zinc telluride [#216], C(Te) defect, -2 charge state, excluding phonon scattering by free carriers by HSE06 (partly with r²SCAN force constants) + T-matrix and Boltzmann transport (remark: the same calculation in r2SCAN missed its lab check on dopants that give free carriers; the defect's scattering is probably a little low) → defect concentration n_d that lowers κ_L by 10% at 300 K 1.5e+19 per cm³, defect concentration n_d that lowers κ_L by 50% at 300 K 2.2e+20 per cm³